w-AlN, Ge(N) defect, charge +1, spin 1, about Cs symmetry, nucleus: N with 4 Al at 1.87 to 1.91 Å, 3.14 Å from the atom with the most spin, mean of 2 alike
functional: r2SCAN on HSE06 geometries
¹⁴N nuclear quadrupole coupling constant: 0.30 MHz
spin-up minus spin-down electron count in the atom's Voronoi cell: 0.080 electrons